Calculated properties

formula & system & functional & remark & degree of spin polarisation around E_F [%] \\
\hline
CoFe & (100) slab, ca. 8 Å thick & PBE+rVV10L & doubtful & -64.83 \\